Simulation summary

crystal  symmetry  system  theory  remark  result
SrCu4Sn2  I4/mcm  +2.4% biaxial strain in the (001) plane, other dimensions held  HSE12s  doubtful  energy difference ΔE with respect to the unstrained lattice 10.29 meV atom⁻¹
In5Br4I  C2/m  +2.4% shear strain between [001] and [010]  DFT (PBEsol)  -  energy difference ΔE with respect to the unstrained lattice 0.836 meV atom⁻¹; shearing stress (τ) 0.345 GPa
Pd2Si5GeP4  P1  -4.5% uniaxial strain along [010]  r2SCAN meta-GGA  -  energy difference ΔE with respect to the unstrained lattice 21.41 meV atom⁻¹; stress along the uniaxial loading direction (positive for tension) -8.694 GPa
CaPtO3  Cmcm  +1.5% shear strain between [100] and [010]  DFT (PBEsol)  -  energy difference ΔE with respect to the unstrained lattice 0.688 meV atom⁻¹; shearing stress (τ) 1.291 GPa
TiPt2Al  P4/mmm  -3% biaxial strain in the (001) plane  r2SCAN meta-GGA  doubtful  energy difference ΔE with respect to the unstrained lattice 18.77 meV atom⁻¹
GeO2  C2/m  +0.5% uniaxial strain along [001]  DFT (PBEsol)  -  energy difference ΔE with respect to the unstrained lattice 0.039 meV atom⁻¹; stress along the uniaxial loading direction (positive for tension) 0.118 GPa
LaOsAl4 intermetallic  Pmma  -1.2% (010) biaxial strain  r2SCAN meta-GGA  doubtful  energy difference ΔE with respect to the unstrained lattice 2.843 meV atom⁻¹
SrGe2I6  C2/m  +2% (001) biaxial strain  r2SCAN+rVV10  -  energy difference ΔE with respect to the unstrained lattice 2.211 meV atom⁻¹; direction-averaged in-plane stress σip (positive for tension) 0.480 GPa
AgLa2As2O  C2/m  [001] axis strained uniaxially by -0.8%  MACE-MPA-0+D3(BJ) (machine-learned potential)  -  energy difference ΔE with respect to the unstrained lattice 0.274 meV atom⁻¹; stress along the uniaxial loading direction (positive for tension) -0.498 GPa
Sr3CaSe4  Pm-3m  +2.25% shear strain between [110] and [001]  BLYP  -  energy difference ΔE with respect to the unstrained lattice 1.130 meV atom⁻¹; shearing stress (τ) 0.513 GPa
zinc-blende gallium(III) nitride  F-43m  +1.6% axial strain along [110] at fixed cross-section  Stillinger-Weber (force field)  -  energy difference ΔE with respect to the unstrained lattice 3.240 meV atom⁻¹; stress along the uniaxial loading direction (positive for tension) 5.614 GPa
lead(IV) oxide (PbO2)  Pnma  [010] axis strained uniaxially by +1%  DFT (PBEsol)  -  energy difference ΔE with respect to the unstrained lattice 0.455 meV atom⁻¹; stress along the uniaxial loading direction (positive for tension) 1.229 GPa
InYAl2N4 (indium yttrium aluminum nitride)  P3m1  +3% (0001) biaxial strain  PET-OMat-S (machine-learned potential)  -  energy difference ΔE with respect to the unstrained lattice 15.88 meV atom⁻¹; direction-averaged in-plane stress σip (positive for tension) 5.768 GPa
C3H3N7O3  P-1  +1.6% (100) biaxial strain  rVV10  -  energy difference ΔE with respect to the unstrained lattice 0.462 meV atom⁻¹; direction-averaged in-plane stress σip (positive for tension) 0.400 GPa
Ta5Cr4 intermetallic  I4/mmm  -3% (110) biaxial strain  SevenNet-l3i5 (machine-learned potential)  -  energy difference ΔE with respect to the unstrained lattice 19.51 meV atom⁻¹; direction-averaged in-plane stress σip (positive for tension) -7.409 GPa
tetramanganese nitride (Mn4N)  Pm-3m  +1.5% (110) biaxial strain  DFT (PBEsol)  doubtful: the run may have ended in a false, metastable or unconverged electronic or spin state  energy difference ΔE with respect to the unstrained lattice 7.250 meV atom⁻¹; direction-averaged in-plane stress σip (positive for tension) 7.332 GPa
Sr2CaBr6 (strontium calcium bromide)  C2/m  +1.5% axial strain along [001] at fixed cross-section  rev-vdW-DF2  -  energy difference ΔE with respect to the unstrained lattice 0.844 meV atom⁻¹; stress along the uniaxial loading direction (positive for tension) 0.529 GPa
ScAg5As (scandium silver arsenide)  P4/mmm  -1% (001) biaxial strain  SevenNet-l3i5 (machine-learned potential)  -  energy difference ΔE with respect to the unstrained lattice 0.802 meV atom⁻¹; direction-averaged in-plane stress σip (positive for tension) -0.654 GPa
beta-cristobalite silicon dioxide  I-42d  -2.4% (100) biaxial strain  DFT (PBEsol)  -  energy difference ΔE with respect to the unstrained lattice 5.740 meV atom⁻¹; direction-averaged in-plane stress σip (positive for tension) -2.309 GPa
Ba3Ta2CrO9  P-3m1  +1% uniaxial strain along [0001]  MACE-MPA-0 (machine-learned potential)  -  energy difference ΔE with respect to the unstrained lattice 0.618 meV atom⁻¹; stress along the uniaxial loading direction (positive for tension) 1.363 GPa
CdHg3Te4 (cadmium mercury telluride)  I-42m  +2% (100) biaxial strain  r2SCAN meta-GGA  -  energy difference ΔE with respect to the unstrained lattice 3.028 meV atom⁻¹; direction-averaged in-plane stress σip (positive for tension) 0.693 GPa
mercury(I) iodide (HgI)  I4/mmm  -1% (001) biaxial strain  vdW-DF-cx  doubtful: it relaxed to a cell whose proportions differ from the given one's by over 8%  energy difference ΔE with respect to the unstrained lattice 0.897 meV atom⁻¹; direction-averaged in-plane stress σip (positive for tension) -0.461 GPa
Rh2O3(II)-type iron(III) oxide  -  [100] axis strained uniaxially by +1%  PET-OMat-S (machine-learned potential)  -  energy difference ΔE with respect to the unstrained lattice 0.629 meV atom⁻¹; stress along the uniaxial loading direction (positive for tension) 1.996 GPa
AlScYLaO6  R3  [11-20] axis strained uniaxially by -0.5%  PET-MAD-S 1.6+D3(BJ) (machine-learned potential)  -  energy difference ΔE with respect to the unstrained lattice 0.233 meV atom⁻¹; stress along the uniaxial loading direction (positive for tension) -1.189 GPa
CoPd2NiSi4  Pm  -3% biaxial strain in the (001) plane  MACE-MPA-0 (machine-learned potential)  -  energy difference ΔE with respect to the unstrained lattice 23.34 meV atom⁻¹; direction-averaged in-plane stress σip (positive for tension) -9.671 GPa
indium(III) nitride (InN)  -  +2.25% (0001) biaxial strain  WC  -  energy difference ΔE with respect to the unstrained lattice 11.18 meV atom⁻¹; direction-averaged in-plane stress σip (positive for tension) 5.287 GPa
Cu2ZnSnSSe3  P1  -1.5% uniaxial strain along [001], other dimensions held  DFT (PBEsol)  -  energy difference ΔE with respect to the unstrained lattice 1.846 meV atom⁻¹; stress along the uniaxial loading direction (positive for tension) -1.681 GPa
Mg3S2Te  P-3m1  -2% uniaxial strain along [11-20]  CHGNet 0.3.0 (machine-learned potential)  -  energy difference ΔE with respect to the unstrained lattice 1.494 meV atom⁻¹; stress along the uniaxial loading direction (positive for tension) -1.189 GPa
Nb2WCo4Ag intermetallic  Pmmm  [100] axis strained uniaxially by +1.5%  PET-OMat-S (machine-learned potential)  -  energy difference ΔE with respect to the unstrained lattice 1.029 meV atom⁻¹; stress along the uniaxial loading direction (positive for tension) 1.642 GPa
Zr7C3N4  R-3m  -1% uniaxial strain along [11-20]  PET-MAD-S 1.6 (machine-learned potential)  -  energy difference ΔE with respect to the unstrained lattice 1.464 meV atom⁻¹; stress along the uniaxial loading direction (positive for tension) -3.610 GPa
CoPt2Ni5  I4/mmm  -1.5% uniaxial strain along [001]  EAM (force field)  -  energy difference ΔE with respect to the unstrained lattice 0.510 meV atom⁻¹; stress along the uniaxial loading direction (positive for tension) -0.897 GPa
Rh6CuNiAl4  I4/mmm  -2.4% biaxial strain in the (001) plane  DFT (PBEsol)  doubtful  energy difference ΔE with respect to the unstrained lattice 13.34 meV atom⁻¹